compound, space group, system, measured, functional, remark, result
ordered Mg0.5Cd0.25Zn0.25Te, #25, -, -, HSE06, -, density 4.655 g/cm^3; average nearest-neighbour interatomic distance 2.756 angstrom
SrLaNaSTe2, #63, -, -, r2SCAN, -, density 4.760 g/cm^3; average nearest-neighbour interatomic distance 2.903 angstrom; length of lattice vector a 4.648 angstrom; unit-cell parameter b 14.71 angstrom; cell parameter along the c axis 10.95 angstrom; Na-site bond length averaged over the 4 nearest neighbours 2.807 angstrom
V4RhPt, F-43m, +2.4% biaxial strain in the (001) plane, -, r2SCAN, -, density 10.18 g/cm^3; average nearest-neighbour interatomic distance 2.535 angstrom; shortest Rh–neighbor distance in the first coordination shell 2.785 angstrom; largest Rh–ligand distance in the first coordination shell 2.986 angstrom; strain perpendicular to the (001) plane -2.629 %
Bi2TeSe2, C2/m, -, "Bi2TeSe2 (tetradymite structure, R-3m): density 7.94 g/cm³ (from X-ray cell)", r2SCAN+D3(BJ), -, density 7.516 g/cm^3; average nearest-neighbour interatomic distance 2.928 angstrom; length of lattice vector a 20.37 angstrom; unit-cell parameter b 4.224 angstrom; cell parameter along the c axis 7.297 angstrom; β (conventional cell) 98.10 degrees
Hf2VS4Te2, #8, -, -, rev-vdW-DF2, -, density 6.028 g/cm^3; average nearest-neighbour interatomic distance 2.536 angstrom; length of lattice vector a 14.02 angstrom; unit-cell parameter b 3.572 angstrom; cell parameter along the c axis 9.406 angstrom; β (conventional cell) 112.3 degrees
Cu3Ta13, #38, -, -, r2SCAN, -, density 15.53 g/cm^3; average nearest-neighbour interatomic distance 2.753 angstrom; length of lattice vector a 6.615 angstrom; unit-cell parameter b 9.103 angstrom; cell parameter along the c axis 9.030 angstrom; average first-shell bond length around the Ta site 2.937 angstrom
B7PAs2Sb4, #160, -, -, r2SCAN, -, density 5.527 g/cm^3; average nearest-neighbour interatomic distance 2.121 angstrom; length of lattice vector a 3.560 angstrom; cell parameter along the c axis 61.06 angstrom; B-site bond length averaged over the 4 nearest neighbours 2.181 angstrom
yttrium oxytelluride, #139, -, -, PBEsol, -, density 6.022 g/cm^3; average nearest-neighbour interatomic distance 2.458 angstrom; length of lattice vector a 3.888 angstrom; cell parameter along the c axis 12.31 angstrom; Y-site bond length averaged over the 4 nearest neighbours 2.223 angstrom
Ti3CrCN, #38, -, -, PBEsol, -, density 5.285 g/cm^3; average nearest-neighbour interatomic distance 1.995 angstrom; length of lattice vector a 2.987 angstrom; unit-cell parameter b 6.988 angstrom; cell parameter along the c axis 6.672 angstrom; Cr-site bond length averaged over the 3 nearest neighbours 1.946 angstrom
Sn5CdSe6, #12, -, -, r2SCAN, -, density 6.104 g/cm^3; average nearest-neighbour interatomic distance 2.905 angstrom; length of lattice vector a 7.330 angstrom; unit-cell parameter b 12.63 angstrom; cell parameter along the c axis 7.355 angstrom; β (conventional cell) 109.5 degrees
FeCoPtPd, Pmmm, -, -, PBEsol, -, density 13.26 g/cm^3; average nearest-neighbour interatomic distance 2.635 angstrom; length of lattice vector a 3.703 angstrom; unit-cell parameter b 3.749 angstrom; cell parameter along the c axis 3.757 angstrom; Pd-site bond length averaged over the 12 nearest neighbours 2.642 angstrom
ScTlF6, #148, -, -, PBEsol, -, density 4.771 g/cm^3; average nearest-neighbour interatomic distance 2.035 angstrom; length of lattice vector a 5.479 angstrom; cell parameter along the c axis 14.59 angstrom; Sc-site bond length averaged over the 6 nearest neighbours 2.016 angstrom
CoPd3Ge2Si2, #99, -, -, PBEsol, -, density 8.632 g/cm^3; average nearest-neighbour interatomic distance 2.413 angstrom; length of lattice vector a 3.322 angstrom; cell parameter along the c axis 10.11 angstrom; Co-site bond length averaged over the 10 nearest neighbours 2.608 angstrom
Au2GaSe3, #9, -, -, PBEsol, doubtful, density 7.963 g/cm^3
Fe2Cu4InGa, P4/mmm, -, -, PBEsol, -, density 8.891 g/cm^3; average nearest-neighbour interatomic distance 2.579 angstrom; length of lattice vector a 3.777 angstrom; cell parameter along the c axis 7.206 angstrom; Cu-site bond length averaged over the 13 nearest neighbours 2.692 angstrom
Pb3Si4C5, P3m1, -, -, r2SCAN, -, density 6.510 g/cm^3; average nearest-neighbour interatomic distance 1.983 angstrom; length of lattice vector a 3.196 angstrom; cell parameter along the c axis 22.90 angstrom; average first-shell bond length around the Pb site 2.933 angstrom